Q: What does r2SCAN+rVV10 give for a monolayer of SiS isostructural with SnS (relaxed from a polar initial structure) (remark: not checked against measurements; another form is lower than the polar one)?
A: The absolute Γ-point VBM position (referenced to the vacuum above) is -5.513 eV and the conduction-band minimum (CBM) located 0.83 of the way from Γ to Y, measured from the upper-surface vacuum level is -3.916 eV.

Task: estimate the DFT-LDA result for a bilayer of GaSe-type GaInSe2 (Se-Ga-In-Se from the bottom) on SnSe2 in AbC AbbA stacking (site letters run upward, cations lowercase and anions uppercase, layers constrained to equal in-plane lattice constants) (remark: not checked against measurements).
Answer: E_VBM − E_vac (top side) -6.020 eV and E_CBM w.r.t. the vacuum above the top surface -5.588 eV

Task: estimate the HSE06 on r2SCAN+rVV10 geometries result for a parallel bilayer of WSi2N4 in AbBcBbA BcCaCcB stacking (at -4% biaxial strain, sites lettered from the bottom, anions in capitals) (remark: not checked against measurements).
Answer: K-point valence band edge referenced to the upper vacuum level -5.991 eV, contribution of layer 1 from the bottom to the valence band maximum 100 %, contribution of layer 2 from the bottom to the valence band maximum 0.00 %, M-valley conduction band edge E_c relative to the vacuum level on the upper side -2.534 eV, layer 1 character of the conduction-band minimum (bottom layer = 1) 10 % and layer 2 character of the conduction-band minimum (bottom layer = 1) 90 %

Task: estimate the r2SCAN+rVV10 result for a bilayer of WSiGeN4 (N-Si-N-W-N-Ge-N from the bottom) on WSiGeN4 (N-Ge-N-W-N-Si-N from the bottom) in AbBcBbA CbBaBbC stacking (sites lettered from the bottom, anions in capitals) (remark: not checked against measurements).
Answer: absolute Γ-point VBM position (referenced to the vacuum above) -5.526 eV, contribution of layer 1 from the bottom to the valence band maximum 50 %, contribution of layer 2 from the bottom to the valence band maximum 50 %, CBM energy at the K point referenced to the top-surface vacuum level -3.748 eV, layer 1 character of the conduction-band minimum (bottom layer = 1) 50 % and layer 2 character of the conduction-band minimum (bottom layer = 1) 50 %